Relaxed structures from a DFT study of these cases:
- H2 adsorbed on amorphous WO3 with 4.1 OH per nm² (a model of tungsten's native oxide), carrying the product of Mo(C6H6)2 → Mo(C6H6)* + C6H6
- the reaction Mo(C6H6)* + H2 → Mo(H2)* + C6H6 on amorphous WO3 with 4.1 OH per nm² (a model of tungsten's native oxide), carrying the product of Mo(C6H6)2 → Mo(C6H6)* + C6H6
- the reaction Mo(C6H6)* + H2 → MoH(C6H6·H)* on amorphous WO3 with 4.1 OH per nm² (a model of tungsten's native oxide), carrying the product of Mo(C6H6)2 → Mo(C6H6)* + C6H6
- the reaction Mo(C6H6)* + H2 → MoH(C6H6)* + H* (with that H on an atom that held the fragment) on amorphous WO3 with 4.1 OH per nm² (a model of tungsten's native oxide), carrying the product of Mo(C6H6)2 → Mo(C6H6)* + C6H6

They can include metastable forms and reference structures, such as a clean host or a free molecule. Learned potentials proposed many of the starting structures, and made any amorphous part.

A slab (C6H14MoO75W24, net moment 2 μB), relaxed in r2SCAN+rVV10 with the first 41 atoms held:
120
Lattice="13 0 0 -6.5 11.2583 0 0 0 30" pbc="T T F"
O 9.265 6.312 6
O 4.03 7.802 6.834
O 5.083 1.396 6.901
O 6.802 7.093 6.995
W 8.525 6.497 7.505
O 9.619 2.319 7.848
W 5.19 7.299 7.954
O -4.59 11.031 8.09
O 8.461 4.839 8.161
O -3.351 7.589 8.39
W 5.209 1.922 8.495
O -0.436 8.037 8.541
O 4.078 3.421 8.591
O 6.772 2.964 8.651
O 0 2.267 8.779
O 4.562 5.848 8.786
O 1.914 5.646 9.039
W 8.707 3.062 9.056
O 5.324 8.605 9.173
O 6.236 0.538 9.312
O -2.498 9.727 9.434
O 3.776 1.086 9.534
O 7.17 6.813 9.628
W -1.751 8.041 9.59
W 3.143 4.679 9.686
W -3.952 10.958 9.659
O -5.116 9.355 10.006
O -2.032 6.262 10.066
O 8.383 1.628 10.191
O 9.856 3.882 10.182
O 2.038 3.284 10.321
W 0.402 2.379 10.408
O 1.269 0.734 10.642
W 6.707 8.163 10.662
O -0.513 4.042 10.75
W 7.045 0.512 11.014
O 11.819 1.503 11.228
O 2.555 7.682 11.188
O 1.342 10.29 11.179
O 3.686 5.254 11.291
O -0.996 8.367 11.286
W -1.94 4.984 11.425
O 5.72 9.836 11.38
O 5.371 0.125 11.728
O 5.261 7.304 11.66
O -3.524 10.386 11.751
O 9.327 5.624 12.107
O 7.77 7.782 12.178
W 5.143 11.25 12.258
O -0.983 6.105 12.444
W 3.577 7.029 12.357
O 7.152 1.673 12.51
O 3.278 1.708 12.57
O 3.485 10.964 12.727
O 10.697 3.634 12.767
W 3.87 0.148 12.9
O 0.61 2.89 12.991
W -0.733 8.142 13.188
W 8.728 6.741 13.417
O 0.951 8.684 13.368
O 2.413 5.968 13.517
O -2.704 7.555 13.53
O 3.538 8.418 13.599
O -1.477 9.645 13.663
O 6.106 11.254 13.74
O 7.238 5.729 14.039
O 8.538 2.815 14.224
O 4.687 5.833 14.17
O 5.255 0.854 14.256
O 7.904 0.015 14.429
W 6.788 1.766 14.358
O -3.831 10.958 14.414
W 10.178 3.436 14.491
W 2.455 9.785 14.488
O 6.047 3.368 14.578
O 10.889 1.729 14.712
W 0.678 3.287 14.669
O -0.551 7.111 14.849
O 8.161 8.184 14.844
O 2.58 3.509 14.886
O 9.64 5.27 14.946
O -0.945 4.078 14.953
H -1.335 6.549 14.964
W 3.09 5.317 15.16
H 0.497 5.897 15.353
O 3.938 10.485 15.358
W 6.099 5.331 15.452
W -4.662 9.818 15.548
O 0.404 1.777 15.606
O 1.098 5.13 15.572
W 11.838 0.464 15.788
O 1.805 8.994 15.876
H 2.333 7.576 16.221
O 6.725 10.383 16.186
O 7.166 1.726 16.272
O 4.464 4.677 16.27
O 2.914 6.76 16.271
O 6.305 6.738 16.392
O 9.921 3.302 16.53
H 7.765 1.038 16.583
H 7.425 3.388 16.558
O 7.402 4.381 16.611
O -3.646 9.699 16.913
H 10.405 2.638 17.05
Mo 9.342 5.207 17.095
H -2.332 7.89 17.1
O 11.334 0.998 17.336
H -0.77 5.988 17.686
C -2.677 7.075 17.718
C -1.776 6.009 18.087
H -4.599 7.988 18.148
C -3.953 7.147 18.349
H 5.83 2.622 18.517
C -2.241 4.963 18.887
C 8.555 6.035 19.039
H -1.594 4.111 19.07
H 5.707 2.976 19.158
C 9.394 4.889 19.283
H 7.519 6.014 19.352
H 9.022 4.037 19.831

A slab (C6H12MoO75W24), relaxed in r2SCAN+rVV10 with the first 41 atoms held:
118
Lattice="13 0 0 -6.5 11.2583 0 0 0 30" pbc="T T F"
O 9.265 6.312 6
O 4.03 7.802 6.834
O 5.082 1.396 6.901
O 6.802 7.093 6.996
W 8.525 6.497 7.505
O 9.619 2.319 7.848
W 5.19 7.299 7.954
O -4.59 11.031 8.09
O 8.461 4.839 8.161
O -3.351 7.589 8.39
W 5.209 1.922 8.495
O -0.436 8.037 8.542
O 4.078 3.421 8.591
O 6.772 2.964 8.651
O 0 2.267 8.779
O 4.562 5.848 8.786
O 1.914 5.646 9.039
W 8.707 3.062 9.056
O 5.324 8.605 9.173
O 6.236 0.538 9.312
O -2.498 9.728 9.434
O 3.776 1.086 9.534
O 7.17 6.813 9.628
W -1.751 8.041 9.59
W 3.144 4.679 9.686
W -3.952 10.958 9.659
O -5.116 9.355 10.006
O -2.032 6.262 10.066
O 8.383 1.628 10.191
O 9.856 3.882 10.182
O 2.038 3.284 10.321
W 0.402 2.379 10.408
O 1.269 0.734 10.642
W 6.707 8.163 10.662
O -0.513 4.042 10.75
W 7.045 0.512 11.014
O 11.819 1.503 11.228
O 2.555 7.682 11.188
O 1.342 10.29 11.179
O 3.686 5.254 11.292
O -0.996 8.367 11.286
O 5.678 9.838 11.315
W -1.927 4.931 11.471
O 5.258 7.294 11.638
O 5.371 0.16 11.724
O -3.509 10.411 11.766
O 9.222 5.732 12.031
O 7.709 7.88 12.218
W 5.122 11.235 12.231
O -0.992 6.121 12.436
W 3.578 7.039 12.364
O 7.195 1.68 12.493
O 3.263 1.738 12.552
O 3.472 10.951 12.723
O 10.616 3.836 12.837
W 3.876 0.193 12.908
O 0.589 2.853 12.935
W -0.743 8.181 13.16
O -2.714 7.736 13.324
W 8.774 6.797 13.367
O 0.992 8.678 13.367
O 2.376 5.979 13.482
O 3.561 8.433 13.586
O -1.385 9.716 13.671
O 6.126 11.184 13.682
O 7.201 5.899 14.02
O 4.637 5.868 14.119
O 5.267 0.934 14.22
W 6.764 1.922 14.307
O 8.537 2.859 14.291
O 5.999 3.493 14.343
O 7.921 0.002 14.422
W 2.355 9.756 14.438
O -3.788 11.004 14.443
W 0.678 3.227 14.623
O 10.93 1.703 14.668
O 9.616 5.557 14.729
O 2.566 3.488 14.808
W 10.108 3.594 14.772
O -0.64 7.138 14.804
H -1.407 6.545 14.881
O -4.718 8.229 14.881
O -0.96 3.979 14.978
W 3.066 5.301 15.117
H 0.462 5.838 15.308
O 3.946 10.421 15.346
W 6.081 5.478 15.408
O 0.43 1.713 15.534
O 1.068 5.085 15.516
W -4.661 9.875 15.558
W 11.747 0.433 15.665
O 1.782 8.99 15.868
O 6.677 10.402 16.109
O 7.036 1.803 16.218
O 4.454 4.671 16.184
O 2.869 6.729 16.245
H 2.297 7.546 16.204
O 6.119 6.904 16.33
H 7.878 1.456 16.541
H 7.16 3.424 16.543
O 9.641 2.919 16.648
O 7.256 4.419 16.551
H -2.502 7.837 16.694
Mo 9.404 4.984 16.75
O -3.717 9.794 16.972
H 10.346 2.439 17.125
H -0.751 6.145 17.17
O 11.372 0.967 17.254
C -2.725 7.015 17.36
C -1.737 6.047 17.599
H 8.204 7.634 17.708
C 8.956 6.884 17.887
C -2.086 4.887 18.339
H -1.365 4.089 18.467
C 8.706 5.827 18.824
C 9.666 4.855 19.063
H 7.727 5.745 19.278
H 9.428 3.999 19.682

A slab (H8MoO75W24), relaxed in r2SCAN+rVV10 with the first 41 atoms held:
108
Lattice="13 0 0 -6.5 11.2583 0 0 0 30" pbc="T T F"
O 9.265 6.312 6
O 4.03 7.802 6.834
O 5.082 1.396 6.901
O 6.802 7.093 6.996
W 8.525 6.497 7.505
O 9.619 2.319 7.848
W 5.19 7.299 7.954
O -4.59 11.031 8.09
O 8.461 4.839 8.161
O -3.351 7.589 8.39
W 5.209 1.922 8.495
O -0.436 8.037 8.542
O 4.078 3.421 8.591
O 6.772 2.964 8.651
O 0 2.267 8.779
O 4.562 5.848 8.786
O 1.914 5.646 9.039
W 8.707 3.062 9.056
O 5.324 8.605 9.173
O 6.236 0.538 9.312
O -2.498 9.728 9.434
O 3.776 1.086 9.534
O 7.17 6.813 9.628
W -1.751 8.041 9.59
W 3.144 4.679 9.686
W -3.952 10.958 9.659
O -5.116 9.355 10.006
O -2.032 6.262 10.066
O 8.383 1.628 10.191
O 9.856 3.882 10.182
O 2.038 3.284 10.321
W 0.402 2.379 10.408
O 1.269 0.734 10.642
W 6.707 8.163 10.662
O -0.513 4.042 10.75
W 7.045 0.512 11.014
O 11.819 1.503 11.228
O 2.555 7.682 11.188
O 1.342 10.29 11.179
O 3.686 5.254 11.292
O -0.996 8.367 11.286
O 5.69 9.828 11.355
W -1.926 4.952 11.486
O 5.271 7.274 11.646
O 5.354 0.231 11.72
O -3.5 10.429 11.778
O 9.26 5.761 11.983
O 7.727 7.943 12.181
W 3.589 7.013 12.347
W 5.148 11.245 12.254
O -0.962 6.129 12.43
O 7.264 1.628 12.524
O 3.188 1.72 12.667
O 3.5 10.966 12.754
W 3.878 0.189 12.946
O 10.647 3.889 12.918
O 0.523 3.074 13.151
W -0.744 8.166 13.181
W 8.703 6.804 13.314
O -2.708 7.678 13.425
O 1.001 8.626 13.388
O 2.544 5.953 13.557
O 3.61 8.421 13.584
O -1.368 9.728 13.635
O 12.648 0.004 13.703
O 7.234 5.798 13.842
O 5.315 0.965 14.191
O 8.682 2.623 14.331
O 4.816 5.879 14.298
W 6.947 1.704 14.372
O 1.415 11.159 14.4
W 2.452 9.694 14.456
O -3.687 10.914 14.528
O 6.275 3.382 14.611
O 10.995 1.775 14.804
W 0.668 3.378 14.835
W 10.118 3.622 14.82
O 9.533 5.594 14.758
O 8.121 8.219 14.754
O -0.588 7.181 14.856
O 2.579 3.55 14.99
H -1.394 6.674 15.037
O -1.015 4.11 15.261
W 3.222 5.327 15.252
O 3.984 10.448 15.345
W 6.309 5.16 15.431
H 0.538 5.994 15.416
O 1.143 5.233 15.611
W -4.629 9.772 15.581
W 11.803 0.472 15.747
O 0.429 1.816 15.683
O 1.87 8.942 15.885
O 6.765 10.449 16.143
O 7.132 1.465 16.28
O 4.578 4.67 16.318
H 2.397 7.51 16.342
O 7.097 6.383 16.446
O 3.046 6.762 16.377
Mo 8.801 4.964 16.454
H 7.661 0.764 16.673
O 9.785 3.168 16.807
H 7.116 3.027 16.869
O 7.117 4.01 16.995
O -3.696 9.443 16.964
O 11.388 0.886 17.347
H 10.568 3.013 17.355
H 8.61 5.539 18.574
H 9.035 4.913 18.657

A slab (H8MoO75W24), relaxed in r2SCAN+rVV10 with the first 41 atoms held:
108
Lattice="13 0 0 -6.5 11.2583 0 0 0 30" pbc="T T F"
O 9.265 6.312 6
O 4.03 7.802 6.834
O 5.082 1.396 6.901
O 6.802 7.093 6.996
W 8.525 6.497 7.505
O 9.619 2.319 7.848
W 5.19 7.299 7.954
O -4.59 11.031 8.09
O 8.461 4.839 8.161
O -3.351 7.589 8.39
W 5.209 1.922 8.495
O -0.436 8.037 8.542
O 4.078 3.421 8.591
O 6.772 2.964 8.651
O 0 2.267 8.779
O 4.562 5.848 8.786
O 1.914 5.646 9.039
W 8.707 3.062 9.056
O 5.324 8.605 9.173
O 6.236 0.538 9.312
O -2.498 9.728 9.434
O 3.776 1.086 9.534
O 7.17 6.813 9.628
W -1.751 8.041 9.59
W 3.144 4.679 9.686
W -3.952 10.958 9.659
O -5.116 9.355 10.006
O -2.032 6.262 10.066
O 8.383 1.628 10.191
O 9.856 3.882 10.182
O 2.038 3.284 10.321
W 0.402 2.379 10.408
O 1.269 0.734 10.642
W 6.707 8.163 10.662
O -0.513 4.042 10.75
W 7.045 0.512 11.014
O 11.819 1.503 11.228
O 2.555 7.682 11.188
O 1.342 10.29 11.179
O 3.686 5.254 11.292
O -0.996 8.367 11.286
O 5.69 9.842 11.348
W -1.928 4.953 11.464
O 5.286 7.283 11.635
O 5.369 0.214 11.739
O -3.498 10.41 11.767
O 9.263 5.76 12
O 7.748 7.93 12.18
W 3.595 7.009 12.337
W 5.146 11.244 12.262
O -0.979 6.12 12.437
O 7.264 1.662 12.517
O 3.204 1.699 12.649
O 3.498 10.944 12.771
W 3.868 0.161 12.946
O 10.614 3.842 12.853
O 0.609 2.985 13.026
W -0.748 8.152 13.189
W 8.685 6.788 13.331
O 0.977 8.643 13.385
O -2.72 7.634 13.492
O 2.532 5.961 13.56
O 3.609 8.384 13.599
O -1.41 9.702 13.644
O 6.158 11.224 13.704
O 7.235 5.744 13.835
O 5.285 0.937 14.226
O 4.814 5.85 14.281
W 6.945 1.586 14.363
O 8.698 2.658 14.369
W 2.464 9.668 14.448
O 1.364 11.192 14.391
O -3.728 10.901 14.509
O 6.295 3.341 14.612
O 11.036 1.783 14.688
W 0.705 3.354 14.71
W 10.16 3.58 14.743
O 9.516 5.525 14.813
O 8.056 8.213 14.755
O 2.613 3.542 14.909
O -0.556 7.168 14.861
O -0.958 4.141 15.017
H -1.361 6.664 15.051
W 3.201 5.322 15.232
W 6.266 5.063 15.391
H 0.55 5.939 15.423
O 3.982 10.512 15.359
O 0.448 1.836 15.611
O 1.153 5.175 15.608
W -4.671 9.771 15.574
W 11.794 0.487 15.728
O 1.894 8.979 15.908
O 6.749 10.48 16.176
O 7.129 1.494 16.314
O 4.56 4.662 16.313
H 2.385 7.516 16.347
O 7.143 6.266 16.415
O 3.017 6.753 16.36
Mo 8.732 4.919 16.52
H 7.55 0.733 16.726
O 10.075 3.377 16.746
H 7.056 2.968 16.884
O -3.72 9.433 16.942
O 7.035 3.958 17.035
O 11.334 1.019 17.296
H 10.459 2.641 17.266
H 8.996 5.223 18.629
H 8.278 4.968 18.67
